ScPt5P [P4/mmm]
functional: PBEsol
formation energy per atom: -0.88 eV per atom

ScAg5 [C2/m], +2% biaxial strain in the (010) plane
functional: HSEsol
remark: doubtful
strain energy: 2.177 meV atom⁻¹

BaRu3Cu2 [P6/mmm]
functional: PBEsol
electronic DOS in a window of about ±0.2 eV centered on the Fermi energy: 1.164 states/eV per atom
G_H: 42.45 GPa
isotropic Young's modulus in the Voigt–Reuss–Hill (VRH) scheme: 116.5 GPa
elastic modulus C11: 201.6 GPa
elastic modulus C12: 158.5 GPa
elastic modulus C13: 101.5 GPa

FeIr3Ni2 [Cmmm]
functional: PBEsol+DMFT
largest long-lived d-shell local moment in the paramagnetic state: 1.992 Bohr magnetons
instantaneous d-shell moment (maximum over sites): 2.449 Bohr magnetons

Ti2W3O12 [Pbcn], on the lattice of In2W3O12
functional: r²SCAN
maximum spin magnetic moment on a single atom: 0.709 Bohr magnetons

SrP [C2/m]
functional: PBEsol
computed energy gap: 0.00 eV

KCdPS4 [I-4]
functional: GW (G0W0 from HSE06)
computed smallest direct gap: 5.200 eV

Mo3Se4Te2 [P3m1], at 3 GPa
functional: vdW-DF-cx
computed energy gap: 0.48 eV